Calculated properties

- Ca₄AgAuN₂ [C2/m], superlattice period 2 + 2: DFT (r2SCAN) volume 20.0 Å³ per atom
- In₃Ga₃P₄As₂ [C222], superlattice period 2 + 2: DFT (r2SCAN) mean electron mass 0.08 electron masses
- OsRuAl₄ [P2₁/c], superlattice period 2 + 2: DFT (r2SCAN) energy of formation -0.59 eV per atom
- InBAl₄P₂Sb₄ [Pmm2], superlattice period 1 + 1: rSCAN (remark: doubtful: it includes the strain energy of another functional's geometry) energy of formation -0.15 eV per atom